First-principles data

## hexagonal La2O3 (P-3m1), Sb on La's site
DD-RSH-CAM results
Sb–O nearest-neighbour bond length for charge +2: 2.01 Å
Sb dopant offset from the lattice site at q = +2: 0.25 Å
Sb–O nearest-neighbour bond length for charge 0: 2.01 Å
Sb dopant offset from the lattice site at q = 0: 0.23 Å

## vapor-phase elimination of atomic O from GeOI2 to give GeI2
CCSD(T)//ωB97X-D3(BJ) results
remark: not checked against measurements
D_0: 3.67 eV

## gas-phase EI fragmentation SiF2ClI + e⁻ → [SiFClI]⁺ + F + 2e⁻
r2SCAN-D4//ωB97X-D3(BJ) results
remark: not checked against measurements
0 K thermochemical limit for the reaction: 14.37 eV

## gas-phase dissociative ionization e⁻ + SiMe3(NHMe) → SiMe3⁺ + NHMe + 2 e⁻
r2SCAN-D4//ωB97X-D3(BJ) results
remark: not checked against measurements
0 K thermochemical limit for the reaction: 10.29 eV

## clean Cu(111), surface Cu atom (bonded to 9 Cu, and to Hf of the adsorbate; 0.3 Å below the adsorbate-free surface's top heavy atom) beside intact adsorbed HfI4, 1.14 nm⁻² coverage
PBEsol ΔSCF on r2SCAN+rVV10 geometries results
remark: its lab check passed, but had no case like this
Cu 2p3/2 binding energy (referenced to the Fermi level, calibrated to one measured line): 933.36 eV
E_B(Cu 2p3/2) − E_B(substrate Cu 2p3/2): 0.55 eV

## polar orthorhombic (Pca21) ZrO2 with Ga on 6.25% of the cation sites and compensating vacancies on 1.56% of the O sites, (111) film at +1% biaxial strain, one quasi-random Zr30Ga2O63 cell, single domain, axis 1 the long one and 3 along the polarization as counted from fluorite
r2SCAN+rVV10 results
remark: not checked against measurements
stiffness matrix element C44: 70 GPa
stiffness matrix element C55: 56 GPa
stiffness matrix element C66: 94 GPa

## a-InGaZnO4 cooled at a rate of 270 × 10¹² K/s, O atom (bonded to 1 In, 1 Ga and 1 Zn; 3.90 Å from the defect) at an O vacancy (charge 0; the missing O was bonded to 1 In and 2 Zn; nearest metals Zn at 1.7 Å, Zn at 1.7 Å, In at 2.5 Å, Ga at 3.6 Å and Zn at 3.6 Å)
r²SCAN results
remark: such values missed their lab check; a learned potential made the glass
¹⁷O NMR quadrupolar coupling parameter C_Q: 3.28 MHz
electric-field-gradient (EFG) asymmetry η: 0.54

## a-In-Ga-O (In:Ga = 3:1) containing an O_i defect, Fermi level at the CBM, chemical potential set by ½O2, site forming a peroxide-type O–O dimer in the 0 charge state, with In neighbors at 2.09 and 2.23 Å from one atom and 2.20 and 2.22 Å from the other
r²SCAN results
remark: a learned potential made the glass; not checked against measurements, and a related check on crystals missed; a single hole may be bound too weakly; one site in one model
formation energy in charge state -1: 0.67 eV